Crystal	Functional	Remark	Result
MgS(100)/hexagonal BN(0001)	r2SCAN+rVV10	-	work of separation 0.317 J m⁻²; shortest interatomic distance across the interface 3.49 angstrom; potential step due to the interface dipole 0.236 eV
YGe3(001)/BAs(111)A, fit 2	r2SCAN+rVV10	this method failed a lab check: work of separation	work of separation 2.20 J m⁻²